## In₆O (space group R3̄m, #166)
r²SCAN results
remark: without LO-TO splitting
ω_max(Γ): 512 cm-1

## NiIrGe₂ (space group P2₁/m, #11)
PET-OMat-S (machine-learned potential) results
remark: without LO-TO splitting
ω_max(Γ): 265 cm-1

## C12H12O4 (space group C2/m), at 1.5 GPa
PET-OMat-S+D3(BJ) (machine-learned potential) results
remark: without LO-TO splitting
ω_max(Γ): 3145 cm-1

## NaCdPbSb (space group F-43m)
vdW-DF3-opt2 results
remark: without LO-TO splitting
ω_max(Γ): 132 cm-1

## Ta₄ReWMnFe (space group Pmm2, #25)
PET-OMat-S (machine-learned potential) results
remark: without LO-TO splitting
ω_max(Γ): 267 cm-1

## La₄Ni₈AgPtSb₆ (space group I4̄2m, #121)
SevenNet-0 (machine-learned potential) results
remark: without LO-TO splitting
ω_max(Γ): 231 cm-1

## SrTe₃ (space group P4̄2₁m, #113)
AM05 results
remark: without LO-TO splitting
ω_max(Γ): 157 cm-1

## Ga2ZnN (space group Cmcm)
PET-OMat-S (machine-learned potential) results
remark: without LO-TO splitting
ω_max(Γ): 402 cm-1

## LiBaCoH₆ (space group F4̄3m, #216)
GGA-PBEsol results
remark: without LO-TO splitting
ω_max(Γ): 1842 cm-1

## CrMo₂C₂ (space group R3̄m, #166)
SevenNet-l3i5 (machine-learned potential) results
remark: without LO-TO splitting
ω_max(Γ): 609 cm-1

## CaLa2O4 (space group Fd-3m)
GGA-PBEsol results
remark: without LO-TO splitting
ω_max(Γ): 480 cm-1

## Ge₂STe (space group R3m, #160), -1.5% biaxial strain in the (0001) plane
GGA-PBEsol results
remark: without LO-TO splitting
ω_max(Γ): 216 cm-1

## TiTaNb2W4 (space group C2/m)
PET-OMat-S (machine-learned potential) results
remark: without LO-TO splitting
ω_max(Γ): 267 cm-1

## ScBiH₂ClI₃ (space group P3m1, #156)
MACE-MPA-0+D3(BJ) (machine-learned potential) results
remark: without LO-TO splitting
ω_max(Γ): 901 cm-1

## Cu₅GaAl₄ (space group P4/mmm, #123)
GGA-PBEsol results
remark: without LO-TO splitting
ω_max(Γ): 372 cm-1

## PtAuSb₂ (space group P3̄m1, #164)
LDA results
remark: without LO-TO splitting
ω_max(Γ): 172 cm-1

## Au₇Ag₂ (space group P3̄1m, #162)
SevenNet-l3i5 (machine-learned potential) results
remark: without LO-TO splitting
ω_max(Γ): 127 cm-1

## Fe₄MnRuPt₄Ni₂ (space group P4mm, #99)
PET-OMat-S (machine-learned potential) results
remark: without LO-TO splitting
ω_max(Γ): 251 cm-1

## calcium indate (CaIn₂O₄) (space group Fd3̄m, #227)
MACE-MPA-0 (machine-learned potential) results
remark: without LO-TO splitting
ω_max(Γ): 556 cm-1

## HgAlN3O6 (space group R3)
MACE-MPA-0 (machine-learned potential) results
remark: without LO-TO splitting
ω_max(Γ): 1409 cm-1

## KPN₂ (space group Fd3̄m, #227)
GGA-PBEsol results
remark: without LO-TO splitting
ω_max(Γ): 1319 cm-1

## FeMn₂TiO₆ (space group R3, #146)
r²SCAN results
remark: without LO-TO splitting
ω_max(Γ): 667 cm-1

## Sr₂HfPtO₆ (space group C2/m, #12)
MACE-MPA-0 (machine-learned potential) results
remark: without LO-TO splitting
ω_max(Γ): 713 cm-1

## Pb₅MgSeTe₅ (space group P3m1, #156)
PET-OMAD-S (machine-learned potential) results
remark: without LO-TO splitting
ω_max(Γ): 200 cm-1